the study of adsorption in HSE06+D4 (starting from r2SCAN+rVV10's structures) run on Sc3Zr2Bi3 (P63/mcm), (0001) surface finished: ΔE_ads(CH3) at the HSE06-D4 level = -0.42 eV